Simulation summary

Zr5CoSb3 (P63/mcm), (21-30) surface
functional: r2SCAN
γ_surf: 1.3 J/m²

Pr4SnBi2 (I-42d), (112) surface
functional: r2SCAN+rVV10
γ_surf: 1.0 J/m²

Sb3Se2 (C2/m), (100) surface
functional: r2SCAN+rVV10
γ_surf: 0.2 J/m²

(110)-oriented Ag₂CdGeTe₂Se₂ surface (C2)
functional: r2SCAN
γ_surf: 0.3 J/m²

(213)-oriented MnCoSi₄ surface (I4/m)
functional: r2SCAN
γ_surf: 1.5 J/m²

ScTe2 (Immm), (011) surface
functional: r2SCAN+rVV10
γ_surf: 0.4 J/m²

(010)-oriented ordered LiMg₀.₂₅Hg₀.₇₅ surface (Immm)
functional: r2SCAN
γ_surf: 0.7 J/m²

ZrInAl (I41/amd), (116) surface
functional: r2SCAN+rVV10
γ_surf: 1.5 J/m²

Sc4ZrO (R-3m), (01-18) surface
functional: r2SCAN
γ_surf: 1.3 J/m²

Sc5Se6 (C2/m), (010) surface
functional: r2SCAN
γ_surf: 0.5 J/m²

(100)-oriented TaNb₂B₂ surface (P4/mbm)
functional: r2SCAN
γ_surf: 3.4 J/m²

(01-12)-oriented ordered Hf₁.₅Zr₀.₅C surface (R-3m)
functional: r2SCAN
γ_surf: 1.9 J/m²

(021)-oriented Mn₃Fe₃(PO₄)₄ surface (P2₁)
functional: r2SCAN
remark: perhaps lowered by a distortion
γ_surf: 0.6 J/m²

(043)-oriented NaTa₃N₅ surface (Cmcm)
functional: r2SCAN
γ_surf: 1.2 J/m²

(112)-oriented Ta₄SiB surface (P4/mcc)
functional: r2SCAN
γ_surf: 3.2 J/m²

(100)-oriented ScAg₃ surface (Pmmn)
functional: r2SCAN
γ_surf: 1.2 J/m²